NaCuHgHfO₄ [P1̄], nickel substituting for copper / the study of a defect (r²SCAN, against HSE06's band edges) / defect formation enthalpy at mid-gap E_F under the growth conditions most favourable to the defect 1.03 eV
BSe [P63/mmc], interstitial H / the study of a defect (r²SCAN+rVV10, against HSE06's band edges) / defect formation enthalpy at mid-gap E_F under the growth conditions most favourable to the defect 2.28 eV
Hf₂WO₆F₂ [Cmm2], hydrogen interstitial defect / the study of a defect (r²SCAN, against HSE06's band edges, with one trapped carrier's self-interaction removed) / defect formation enthalpy at mid-gap E_F under the growth conditions most favourable to the defect -0.18 eV
CdIn₂GeP₄ [Pmn2₁], tin substituting for indium / the study of a defect (r²SCAN, against HSE06's band edges) / defect formation enthalpy at mid-gap E_F under the growth conditions most favourable to the defect 0.10 eV
SiS2-type BeCl₂, lithium substituting for beryllium / the study of a defect (r²SCAN+rVV10, against HSE06's band edges, with one trapped carrier's self-interaction removed) / defect formation enthalpy at mid-gap E_F under the growth conditions most favourable to the defect 0.18 eV
(CS₂)(S₁₂) [R3̄m], boron substituting for carbon / the study of a defect (r²SCAN+rVV10, against HSE06's band edges) / defect formation enthalpy at mid-gap E_F under the growth conditions most favourable to the defect 0.61 eV
La₄Te₃S₃ [Pmc2₁], hydrogen interstitial defect / the study of a defect (r²SCAN+rVV10, against HSE06's band edges) / defect formation enthalpy at mid-gap E_F under the growth conditions most favourable to the defect 1.04 eV
tetragonal Mg₂TiO₄, oxygen-site vacancy / the study of a defect (r²SCAN, against HSE06's band edges) / defect formation enthalpy at mid-gap E_F under the growth conditions most favourable to the defect -0.48 eV
La₂Pt₂O₅ [P4₂/m], nitrogen substituting for oxygen / the study of a defect (r²SCAN, against HSE06's band edges) / defect formation enthalpy at mid-gap E_F under the growth conditions most favourable to the defect 2.58 eV
Mg2InGaI6 [P21/m], Sb on I's site / the study of a defect (r²SCAN+rVV10, against HSE06's band edges) / defect formation enthalpy at mid-gap E_F under the growth conditions most favourable to the defect 1.98 eV
BeSi₃As₂ [I4̄m2], hydrogen interstitial defect / the study of a defect (r²SCAN, against HSE06's band edges) / defect formation enthalpy at mid-gap E_F under the growth conditions most favourable to the defect 1.88 eV
Se₂S [C2], hydrogen interstitial defect / the study of a defect (r²SCAN+rVV10, against HSE06's band edges) / defect formation enthalpy at mid-gap E_F under the growth conditions most favourable to the defect 1.36 eV
Hf7TiO16 [P1], interstitial Ni / the study of a defect (r²SCAN, against HSE06's band edges) / defect formation enthalpy at mid-gap E_F under the growth conditions most favourable to the defect 1.45 eV / mid-gap formation enthalpy ΔH_f of the Ni interstitial (Δμ_Ni = 0 relative to the element) 1.45 eV
Li₂AgGaSiS₅ [P2₁], phosphorus substituting for sulfur / the study of a defect (r²SCAN, against HSE06's band edges, with one trapped carrier's self-interaction removed) / defect formation enthalpy at mid-gap E_F under the growth conditions most favourable to the defect 1.17 eV
LiAl₇As₆S₂ [Pmc2₁], germanium substituting for arsenic / the study of a defect (r²SCAN+rVV10, against HSE06's band edges, with one trapped carrier's self-interaction removed) / defect formation enthalpy at mid-gap E_F under the growth conditions most favourable to the defect 0.29 eV
ScAlO₃ [R3c], chlorine interstitial defect / the study of a defect (r²SCAN, against HSE06's band edges) / defect formation enthalpy at mid-gap E_F under the growth conditions most favourable to the defect 7.32 eV / mid-gap formation enthalpy ΔH_f of the Cl interstitial (Δμ_Cl = 0 relative to the element) 6.12 eV
β-HfB₂O₅, lithium interstitial defect / the study of a defect (r²SCAN, against HSE06's band edges, with one trapped carrier's self-interaction removed) / defect formation enthalpy at mid-gap E_F under the growth conditions most favourable to the defect -0.84 eV / interstitial formation energy at mid-gap (elemental reference) -2.71 eV
GeSi₅C₆ [P3m1], hydrogen interstitial defect / the study of a defect (r²SCAN+rVV10, against HSE06's band edges) / defect formation enthalpy at mid-gap E_F under the growth conditions most favourable to the defect 2.85 eV / E_f(H_i⁺, E_F = E_VBM) 1.54 eV
CsWO₃F [P6̄], cesium-site vacancy / the study of a defect (r²SCAN, against HSE06's band edges) / defect formation enthalpy at mid-gap E_F under the growth conditions most favourable to the defect 0.51 eV
InGa₃As₃P [Pmn2₁], hydrogen interstitial defect / the study of a defect (r²SCAN+rVV10, against HSE06's band edges) / defect formation enthalpy at mid-gap E_F under the growth conditions most favourable to the defect 2.04 eV
GaAlSb₂ [Pmm2], hydrogen interstitial defect / the study of a defect (r²SCAN, against HSE06's band edges) / defect formation enthalpy at mid-gap E_F under the growth conditions most favourable to the defect 1.69 eV
chalcopyrite-type CuPN₂, hydrogen interstitial defect / the study of a defect (r²SCAN+rVV10, against HSE06's band edges) / defect formation enthalpy at mid-gap E_F under the growth conditions most favourable to the defect 2.38 eV / E_f(H_i⁺, E_F = E_VBM) 0.68 eV
ZnAlPS [Pmc2₁], copper substituting for zinc / the study of a defect (r²SCAN, against HSE06's band edges, with one trapped carrier's self-interaction removed) / defect formation enthalpy at mid-gap E_F under the growth conditions most favourable to the defect 0.31 eV
MgAl2SnN4 [Pc], C on N's site / the study of a defect (r²SCAN+rVV10, against HSE06's band edges) / defect formation enthalpy at mid-gap E_F under the growth conditions most favourable to the defect 4.50 eV